{"formula": "Sr2AuP", "sg": "R3m", "xc": "AM05", "remark": "doubtful: it includes the strain energy of another functional's geometry", "total-energy difference E − E_Fm-3m [meV per atom]": 62.11}